## hexagonal Cs1 Sb1 Sn1 (space group P6₃mc, #186), (112̄0) face, 4.5 Å thin film
HSE06 results
EA: 1.82 eV

## monoclinic Ca1 Cl1 In1 O2 (space group C2/m, #12), (100) face, 16.2 Å thin film
r²SCAN results
EA: 4.07 eV

## monoclinic Br4 Mn1 Pb1 (space group P2/m, #10), two-dimensional crystal, 3-layer-thick film
HISS results
EA: 3.46 eV

## monoclinic Br6 Na1 Ta1 (space group C2/m, #12), two-dimensional crystal, 2-layer-thick film
HSE06+D3 results
EA: 4.73 eV

## rhombohedral Bi1 Si1 Te3 (space group R3̄, #148), two-dimensional crystal, 3-layer-thick film
rVV10 results
EA: 4.36 eV

## monoclinic Ag1 La3 O6 (space group P2/m, #10), (110) face, 6.4 Å thin film
r2SCAN+D3(BJ)-ATM results
EA: 3.87 eV

## monoclinic Ag5 Br2 F3 (space group C2/m, #12), (100) face, 15.4 Å thin film
HSEsol+SOC results
EA: 5.26 eV

## orthorhombic Cd2 S2 Te1 Zn1 (space group Imm2, #44), (010) face, 8.4 Å thin film
HSE06 results
EA: 3.83 eV

## Pb4S3Se (space group P21/m), (100) surface, 7.9 Å film
PBEsol results
EA: 3.43 eV

## orthorhombic Cl1 I2 In1 Pb1 (space group Cmcm, #63), two-dimensional crystal, 3-layer-thick film
r2SCAN+rVV10 results
EA: 3.23 eV

## zircon-type ScVO4 (space group I41/amd), (110) surface, 4.8 Å film
BLYP results
EA: 4.54 eV

## monoclinic Al2 As1 Ga1 Sb2 (space group Cm, #8), (010) face, 8.5 Å thin film
N12 results
EA: 3.93 eV